1. zinc-blende AlP in F-43m, O on P's site, charge -1, O relaxed off the site: HSE06 distance r(O–Al) to the 2 nearest Al atoms adjacent to O or to its site before relaxation 1.84 Å, longitudinal force constant between O and each of the 2 nearest Al atoms neighboring it or its starting site 8.1 eV/Å², d(O–Al) for the 3rd closest Al neighboring O or its starting site 1.99 Å, longitudinal spring constant between oxygen and its 3rd nearest aluminum atom among the neighbors of its relaxed and initial positions 1.1 eV/Å², distance r(O–Al) to the 4th nearest Al (counting atoms neighbouring O or its site before relaxation) 3.04 Å, O–Al stretching force constant for the 4th nearest Al among the neighbors of O and of its initial site 0.6 eV/Å²